Calculated properties

Formula & Space group & Functional & Remark & Result \\
\hline
Ga$_2$AlP$_3$ & C222 & HSE06 hybrid DFT & - & theoretical minimum direct energy gap 2.330 eV \\
Ba$_3$Ta$_2$O$_8$ & R$\bar{3}$m & r2SCAN+D3(BJ) & doubtful: it includes the strain energy of another functional's geometry & formation energy -3.3 eV/atom \\